Computed values

ilmenite-type magnesium metagermanate, Ga at the Mg position, 1 in 8
functional: GGA-PBE
substitution energy E_sub: 4.17 eV

intermetallic Ni4AuCuSn2 in R-3m, #166, Cd at the Sn position, 1 in 8
functional: r²SCAN
substitution energy E_sub: 0.54 eV

ordered Mg0.5Zn0.5SiO3 in R3, #146, vanadium at the Si position (site 1 of 2), 1 in 8
functional: GGA-PBEsol
substitution energy E_sub: 1.75 eV

sodium aluminum silicide NaAlSi in P4/nmm, #129, Ga at the Al position, under +0.75% of biaxial strain in the (001) plane, 1 in 8
functional: MS2
remark: doubtful: it includes the strain energy of another functional's geometry
substitution energy E_sub: 0.37 eV

D03 Mg3La, Ca at the La position, 1 in 8
functional: PET-OMat-S (machine-learned potential)
substitution energy E_sub: 0.36 eV

GeSi2N4 in P21/m, #11, O at the N position (site 3 of 4), 1 in 16
functional: MACE-MPA-0 (machine-learned potential)
substitution energy E_sub: -1.68 eV

GaTeCl, Sn at the Ga position in a sheet, 1 in 12
functional: AM05
remark: doubtful: it includes the strain energy of another functional's geometry
substitution energy E_sub: 1.26 eV

rhombohedral graphite (C) in R-3m, O substituting for C, 1 in 32
functional: rev-vdW-DF2
substitution energy E_sub: 2.70 eV

InGaN2 in P3m1, O substituting for N (next to 1 Ga and 3 In), under +0.75% of biaxial strain in the (0001) plane (on the ordered crystal's own axes), 1 in 18
functional: LAK
remark: doubtful: it includes the strain energy of another functional's geometry
substitution energy E_sub: -2.10 eV

ordered Si2.5Ge0.5C2 in Cm, #8, P at the Si position (site 2 of 5), 1 in 15
functional: SevenNet-0 (machine-learned potential)
substitution energy E_sub: 0.88 eV

TaNbCN in P3m1, #156, P at the C position (next to 6 Ta), 1 in 8
functional: PW91
remark: doubtful: it includes the strain energy of another functional's geometry
substitution energy E_sub: 2.67 eV

ruthenium cobalt nickel silicide RuCo2NiSi8 in P4/mmm, #123, Al at the Co position, 1 in 4
functional: PET-OMat-S (machine-learned potential)
substitution energy E_sub: 2.00 eV

GaAlSb2 in R3m, Cd substituting for Ga, 1 in 7
functional: GGA-PBE
substitution energy E_sub: 0.67 eV

MoSeTe in P-6m2, #187, Bi at the Mo position (next to 6 Se), 1 in 8
functional: LDA
remark: doubtful: it includes the strain energy of another functional's geometry
substitution energy E_sub: 3.89 eV

intermetallic TiMo7 in Cmmm, #65, Ta at the Ti position, 1 in 4
functional: GGA-PBEsol
substitution energy E_sub: 0.20 eV

ordered MoS1.5Se0.5 in P3m1, #156, As at the S position (site 3 of 3), 1 in 12
functional: LDA
remark: doubtful: it includes the strain energy of another functional's geometry
substitution energy E_sub: 1.96 eV